Calculated properties

PBEsol on r²SCAN geometries run on Ge on Ta's site in amorphous Ta50N32O18, mean over sites (remark: not checked against measurements; a learned potential made the glass; some hops differ from the host atom's; only 2 sites gave a value; sites were chosen for an easy hop of the host's atom) finished: binding energy to a neighboring Ta vacancy (positive = attractive) = -0.24 eV, activation energy of the vacancy hop relative to that of Ta itself (difference in barriers minus vacancy binding) = -0.22 eV
PBEsol on r²SCAN geometries run on Nb on Ta's site in amorphous Ni50Ta50, mean over sites (remark: not checked against measurements; a learned potential made the glass; only 1 site gave a value; sites were chosen for an easy hop of the host's atom) finished: binding energy to a neighboring Ta vacancy (positive = attractive) = -0.07 eV, migration energy for exchange with a neighbouring Ta vacancy = 0.03 eV
r2SCAN meta-GGA run on Pd on Ta's site in amorphous Ta50C25N25, mean over sites (remark: not checked against measurements; a learned potential made the glass; some hops differ from the host atom's; only 2 sites gave a value; sites were chosen for an easy hop of the host's atom) finished: binding energy to a neighboring Ta vacancy (positive = attractive) = -0.43 eV
PBEsol on r²SCAN geometries run on Ga-for-Ta substitution in amorphous Ta₇₅Si₂₅, site-averaged (remark: not checked against measurements; a learned potential made the glass; only 2 sites gave a value; sites were chosen for an easy hop of the host's atom) finished: binding energy to a neighboring Ta vacancy (positive = attractive) = -0.12 eV
r2SCAN meta-GGA run on Li-for-Ta substitution in amorphous TaB₂, site-averaged (remark: not checked against measurements; a learned potential made the glass; sites were chosen for an easy hop of the host's atom) finished: binding energy to a neighboring Ta vacancy (positive = attractive) = -0.10 eV, migration energy for exchange with a neighbouring Ta vacancy = 0.41 eV, activation energy of the vacancy hop relative to that of Ta itself (difference in barriers minus vacancy binding) = -1.66 eV
r2SCAN meta-GGA run on Pd on Ta's site in amorphous Cu50Ta50, mean over sites (remark: not checked against measurements; a learned potential made the glass; only 2 sites gave a value; sites were chosen for an easy hop of the host's atom) finished: binding energy to a neighboring Ta vacancy (positive = attractive) = -0.12 eV, migration energy for exchange with a neighbouring Ta vacancy = 0.66 eV
r2SCAN meta-GGA run on Y-for-Ta substitution in amorphous Ta₄₀W₃₅Si₂₅, site-averaged (remark: not checked against measurements; a learned potential made the glass; only 1 site gave a value; sites were chosen for an easy hop of the host's atom) finished: binding energy to a neighboring Ta vacancy (positive = attractive) = 1.12 eV, migration energy for exchange with a neighbouring Ta vacancy = 0.29 eV, activation energy of the vacancy hop relative to that of Ta itself (difference in barriers minus vacancy binding) = -2.24 eV
PBEsol on r²SCAN geometries run on W-for-Ta substitution in amorphous Ta₃₉Al₁₄N₄₇, site-averaged (remark: not checked against measurements; a learned potential made the glass; sites were chosen for an easy hop of the host's atom) finished: binding energy to a neighboring Ta vacancy (positive = attractive) = -0.06 eV, migration energy for exchange with a neighbouring Ta vacancy = 1.58 eV, activation energy of the vacancy hop relative to that of Ta itself (difference in barriers minus vacancy binding) = 0.13 eV